First-principles data

hafnium niobium boride HfNb2B4 (#71), neutral boron-site vacancy (3-fold site), periodic cell with 35 atoms | r²SCAN | average DOS within approximately ±0.4 eV of the Fermi level: 0.216 states/eV per atom
Mn-Fe-Co compound Mn2Fe9Co (#187), iron-site ruthenium (site 1 of 5), doped with 11.1% ruthenium | GGA-PBEsol (remark: not the ground state) | average DOS within approximately ±0.4 eV of the Fermi level: 1.276 states/eV per atom | spin polarization P close to the Fermi level: 4.30 % | total spin moment per cell: 2.084 μ_B | largest atomic spin magnetic moment: 1.048 μ_B
Cu2GeS3 (Imm2), Pb substituting for Cu, 1 in 10 | vdW-DF2 | average DOS within approximately ±0.4 eV of the Fermi level: 0.205 states/eV per atom
W3MoGe2Si6 (#12), silicon-site arsenic (next to 3 Mo, 5 Si and 2 W), 1 in every 18 substituted | HSEsol | average DOS within approximately ±0.4 eV of the Fermi level: 0.122 states/eV per atom
MgLaCuGa2 (I-4m2), Au substituting for Mg, 1 in 5 | r²SCAN | average DOS within approximately ±0.4 eV of the Fermi level: 0.460 states/eV per atom
Yb-Cu compound YbCu2 (#194) | WC (remark: doubtful: the average over energy may be far from the value at the Fermi level itself, and can even change the other way) | average DOS within approximately ±0.4 eV of the Fermi level: 2.970 states/eV per atom
Y-Ag-Al-Ga compound Y6Ag4AlGa (#139) | rev-vdW-DF2 | average DOS within approximately ±0.4 eV of the Fermi level: 0.790 states/eV per atom
Nb-Pt-Pd compound NbPtPd4 (#65) | SCAN+rVV10 | average DOS within approximately ±0.4 eV of the Fermi level: 0.672 states/eV per atom
AgCu2I2Br2 (#35) | MS-PBEl | average DOS within approximately ±0.4 eV of the Fermi level: 0.815 states/eV per atom
lanthanum yttrium selenide La3Y2Se6 (#12), selenium-site tellurium (next to 3 Y), 1 in every 18 substituted | LDA | average DOS within approximately ±0.4 eV of the Fermi level: 0.362 states/eV per atom
hexagonal FeGe, iron-site ruthenium, 1 in every 18 substituted | HSE12 | average DOS within approximately ±0.4 eV of the Fermi level: 0.291 states/eV per atom | spin polarization P close to the Fermi level: 8.10 % | total spin moment per cell: 43.8 μ_B | largest atomic spin magnetic moment: 2.841 μ_B
Pt-Ag compound Pt13Ag3 (#38), silver-site indium (next to 1 Ag and 11 Pt), 1 in every 6 substituted | GGA-PBEsol | average DOS within approximately ±0.4 eV of the Fermi level: 1.150 states/eV per atom